At the r2SCAN level, V3B4 in Immm (-3% uniaxial strain along [001]) shows a longest B–neighbour distance in the first coordination sphere of 1.745 Å and an average lateral strain of 0.564 %.
At the r2SCAN level, Cr2B3 in Cmcm, #63 (uniaxially strained by -1% along [010]) shows a longest B–neighbour distance in the first coordination sphere of 1.759 Å and an average lateral strain of 0.241 %.